Simulation summary

We ran r2SCAN meta-GGA on Fe₂CrMoO₈ [#12] and found that its magnetization M is 0.67 μ_B/atom.
We ran GGA-PBE on Co3Cu2 [C2/m] (-0.8% biaxial strain in the (100) plane) and found that its magnetization M is 0.96 μ_B/atom.